Computed values

* Pt3Cu4 in C2/m, monoclinic: HSE06 (remark: doubtful: it includes the strain energy of another functional's geometry) E_f -0.16 eV/atom
* ordered Mg0.5Zn0.5Te in I-42d, tetragonal: HSE06 E_f -0.82 eV/atom
* Pd5SnSe2 in I4/mmm, tetragonal: MACE-MPA-0 (machine-learned potential) (remark: doubtful: it includes the strain energy of another functional's geometry) E_f -0.38 eV/atom
* AgCu3Ni2Sn2 in R-3m: r2SCAN E_f 0.02 eV/atom
* Al2SeSTe in Cc, monoclinic: r²SCAN+D3(BJ) (remark: doubtful: it includes the strain energy of another functional's geometry) E_f -0.96 eV/atom
* Fe6Co in I4/mmm, tetragonal: r2SCAN E_f -0.08 eV/atom
* PdCu5 in Cmmm, orthorhombic: r2SCAN E_f -0.07 eV/atom
* Sr2Pd3ZnSi4 in P-4m2, tetragonal: PET-OMat-S (machine-learned potential) E_f -0.61 eV/atom
* ordered Y3Ag2Al0.5Ga0.5 in I4/mmm, tetragonal: r2SCAN E_f -0.43 eV/atom
* Sc5IrZn4 in P4/mmm, tetragonal: r²SCAN+rVV10 E_f -0.57 eV/atom
* Ti2Co3Ir in R-3m: MACE-MPA-0 (machine-learned potential) E_f -0.41 eV/atom
* ordered Cd0.625Zn0.375S0.375Se0.625 in P3m1, trigonal: r²SCAN+SOC E_f -0.77 eV/atom
* SrCaCuN in Cmcm, orthorhombic: PET-OMat-S (machine-learned potential) E_f -0.46 eV/atom
* Sr2Ca2MgIn3 in R3m, rhombohedral: mBEEF (remark: doubtful: it includes the strain energy of another functional's geometry) E_f -0.41 eV/atom
* Mg2La4HgSn in Pmmm, orthorhombic: r2SCAN E_f -0.44 eV/atom
* Hf2Sn3S9Se in Cm, monoclinic, atomically thin sheet, 1 monolayer: r²SCAN+D3(BJ) E_f -0.99 eV/atom